Computed values

| Formula | Symmetry | System | Functional | Remark | Result | expt. |
|---|---|---|---|---|---|---|
| Ba2SrZr3O9 | P3m1 | - | DFT-PBEsol | - | electron effective mass m* 0.49 m_0 | - |
| Ni2AgSn | P6_3/mmc | at the lattice parameters of Ni2InSn | HSEsol | - | calculated VBM–CBM gap 0.00 eV | - |
| CuAu-ordered GaAlN2 | - | at 7.5 GPa | PET-MAD-S 1.6 (machine-learned potential) | - | cell volume per atom 10.5 Å³ per atom | - |
| InWO4 | Cmmm | - | DFT-PBEsol | - | Debye temperature Θ_D from the average sound velocity 449.5 K | - |
| FrKBrCl | P2/m | - | PET-MAD-S 1.6 (machine-learned potential) | - | S-wave velocity of the polycrystalline material 1.303 km/s; Debye temperature Θ_D from the average sound velocity 125.6 K | - |
| RhCu2Ga | P4/mmm | - | PET-MAD-S 1.6 (machine-learned potential) | - | elastic tensor component C44 93.25 GPa; Poisson's ratio from the Hill-averaged bulk and shear moduli 0.304; aggregate compressional wave velocity V_P 5.075 km/s; S-wave velocity of the polycrystalline material 2.692 km/s; Debye temperature Θ_D from the average sound velocity 385.0 K | - |
| Zr3BN | R-3 | at the lattice parameters of Zr3CN | DFT-PBEsol | - | basal-plane resistivity due to electron-phonon scattering at room temperature 85.11 μΩ cm; c-axis electron-phonon resistivity at room temperature 87.89 μΩ cm; total EPC strength λ 0.619; mean free path l_e of conduction electrons at room temperature 2.435 nm | - |
| 3R β-CuCNS | R3m | - | AFQMC | - | atomisation energy per atom 4.622 eV per atom | - |
| SrAuGa2Sn | Imm2 | - | SevenNet-l3i5 (machine-learned potential) | without LO-TO splitting | ω_max(Γ) 177 1/cm | - |
| Na4BaAs2 | R-3m | - | DFT-PBEsol | without LO-TO splitting | ω_max(Γ) 215 1/cm | - |
| CrAg5 | Cmmm | - | WC | doubtful: it includes the strain energy of another functional's geometry | E_form 0.17 eV per atom | - |
| Mg5S2Se2Te | R3m | - | DFT-HSE06 | - | E_form -1.37 eV per atom | - |
| CdSnSSe | R-3m | at the lattice parameters of PbSnSSe | DFT-HSE06 | - | calculated minimum direct band gap 1.074 eV | - |
| Ag2InO4 | I4_1/a | - | DFT-PBEsol | - | lowest Γ-point phonon frequency excluding acoustic modes (imaginary reported as negative) 95.62 1/cm | - |
| PbMgSSe | P-4m2 | at the lattice parameters of CdMgSSe | PET-OMAD-S (machine-learned potential) | without LO-TO splitting | ω_max(Γ) 456 1/cm | - |
| Lu2TaNbO8 | I-4 | - | BLYP | - | calculated VBM–CBM gap 3.59 eV | - |
| Ni2AuCd | P4/mmm | -0.5% uniaxial deformation along [100] | DFT-r2SCAN | - | c lattice constant 3.462 angstrom; crystal density 12.47 g/cm³; average nearest-neighbor distance 2.662 angstrom; d_min(Ni–first shell) 2.662 angstrom; maximum distance from Ni to its first-shell neighbors 2.865 angstrom; strain averaged over the two transverse directions 0.225 % | - |
| delta′-Ti2N | - | (001)-plane biaxial strain: +2% | MN15-L | - | electronic density of states near the Fermi level (within about 0.2 eV) 0.412 states/eV per atom | - |
| FeNi4 | Immm | (100)-plane biaxial strain: -1.5% | DFT-PBEsol | - | magnetization M 1.01 μ_B/atom | unstrained Ni0.8Fe0.2 (alloy, Fm-3m): saturation moment per atom 1 μB |
| RhCu7 | P4/mmm | - | GFN1-xTB (tight binding) | without LO-TO splitting | ω_max(Γ) 162 1/cm | - |
| Cs4TlCl5 | I4 | +2.4% uniaxial deformation along [100] | DFT-PBEsol | - | lowest Γ-point phonon frequency excluding acoustic modes (imaginary reported as negative) 32.85 1/cm; orientationally averaged electronic relative permittivity ε_r,∞ 2.762; static refractive index n(0) averaged over directions 1.662 | - |
| K2InBiI6 | R-3 | - | DFT-r2SCAN | - | calculated minimum direct band gap 1.361 eV | - |
| Rh3Hg2Sb | P-3m1 | - | SevenNet-l3i5 (machine-learned potential) | - | E_form -0.06 eV per atom | - |
| Pt2Si | I4/mmm | +2% uniaxial deformation along [001] | DFT-r2SCAN | - | calculated VBM–CBM gap 0.00 eV | - |